Simulation summary

* ordered Mg₀.₂₅Zn₀.₇₅O (space group Pm-3m): PET-OMat-S (machine-learned potential) mixing enthalpy with respect to Fm-3m MgO and Fm-3m ZnO -5.502 meV/atom
* Sc₂InAl₃Mg₃O₁₂ (space group Cm): HSE06 computed VBM–CBM gap 5.38 eV